First-principles data

Compound & Theory & Remark & Allen–Feldman thermal conductivity κ$_{AF}$ at T = 100 K [W/(m·K)] & Allen–Feldman thermal conductivity κ$_{AF}$ at T = 150 K [W/(m·K)] & Allen–Feldman thermal conductivity κ$_{AF}$ at T = 200 K [W/(m·K)] & Allen–Feldman thermal conductivity κ$_{AF}$ at T = 250 K [W/(m·K)] & Allen–Feldman thermal conductivity κ$_{AF}$ at T = 400 K [W/(m·K)] & Allen–Feldman thermal conductivity κ$_{AF}$ at T = 500 K [W/(m·K)] \\
\hline
non-crystalline Y$_{0.7}$Al$_{0.11}$Zr$_{0.1}$Hf$_{0.09}$O$_{1.595}$ & r²SCAN+rVV10 & a learned potential made the glass; this method failed its lab check; its conductivities tend to be low & 0.465 & 0.642 & 0.762 & 0.842 & 0.962 & 0.997 \\